Computed values

formula  space group  system  method  result
ordered Mg0.75Zn0.25Se0.25S0.25Te0.5  Pm  m/n superlattice, m = 2, n = 2  HSE06 hybrid DFT  average nearest-neighbor distance around Se (CN = 4) 2.581 Å; average nearest-neighbor distance around S (CN = 4) 2.488 Å
TiCu4GeSe3S3  Cm  m/n superlattice, m = 2, n = 2  r2SCAN meta-GGA  average nearest-neighbor distance around Se (CN = 4) 2.400 Å; average nearest-neighbor distance around S (CN = 4) 2.304 Å
ordered CuAsSe0.5S0.5  Pmc2_1  m/n superlattice, m = 1, n = 1  r2SCAN meta-GGA  average nearest-neighbor distance around Se (CN = 4) 2.410 Å